DFT results

hafnium nitride (HfN) (No. 225), (001)[110] shear loading, all other σ_ij = 0
functional: r²SCAN
distance between the Hf-N neighbours that the load stretches most (at 0% shear strain): 2.261 Å
distance between the Hf-N neighbours that the load stretches most (at 1.4% shear strain): 2.262 Å
distance between the Hf-N neighbours that the load stretches most (at 3.5% shear strain): 2.263 Å
distance between the Hf-N neighbours that the load stretches most (at 7% shear strain): 2.268 Å
distance between the Hf-N neighbours that the load stretches most (at 10.5% shear strain): 2.279 Å
distance between the Hf-N neighbours that the load stretches most (at 14% shear strain): 2.294 Å